Simulation summary

TASK predicts that an O vacancy with added H near the interface of amorphous Al2O3 on amorphous InGaZnO4 (2.0 Å into the amorphous Al2O3 from interface 1) (remark: one site in one model; a metastable level in HSE06; the passivant doesn't stay bonded at the defect; its depth differs with its charge; the same calculation in HSE06 missed its lab check) has a Fermi level above the amorphous InGaZnO4 VBM at which charge states +2 and +1 have equal formation energy of 0.33 eV.